Calculated properties

4H-CSi (P6_3mc), C-F pair (C(Si)–F(C)), on the hexagonal site of Si and the quasi-cubic site of C, net spin 0 μB at charge +3 and 1 μB at charge +2, in a metastable form at charge +3 by HSE06 + one-dimensional multiphonon theory (remark: from an extrapolated curve; other routes probably dominate; such values missed their lab check badly, and real capture can be far faster) -> electron capture cross-section σ_n at room temperature via direct multiphonon emission, defect charge q = +3 before capture 1.9e-24 cm², electron capture cross-section σ_n at 150 K via direct multiphonon emission, defect charge q = +3 before capture 2.5e-24 cm², electron capture cross-section σ_n at 450 K via direct multiphonon emission, defect charge q = +3 before capture 3.3e-24 cm², direct multiphonon rate coefficient for electron capture at room temperature into the defect with initial charge q = +3 3.7e-17 cm³/s, E_σ for electron capture near 300 K, initial charge state q = +3 0.01 eV
beta-N4Si3 (P6_3/m), C-vacancy pair (C(Si)–V(N)), on the N site with 3 Si neighbours at a mean 1.74 Å, net spin 1 μB at charge 0 and 0 μB at charge -1, in a metastable form at charge 0 by HSE06 + one-dimensional multiphonon theory (remark: other routes probably dominate; such values missed their lab check badly, and real capture can be far faster) -> hole capture cross section by direct multiphonon emission at room temperature for the defect in charge state -1 4.3e-21 cm², hole capture cross section by direct multiphonon emission at 150 K for the defect in charge state -1 4.6e-21 cm², hole capture cross section by direct multiphonon emission at 450 K for the defect in charge state -1 9.5e-21 cm², hole capture coefficient C_p at room temperature by direct multiphonon capture, initial charge state -1 5e-14 cm³/s, activation energy of the hole capture cross section near 300 K for charge state -1 0.03 eV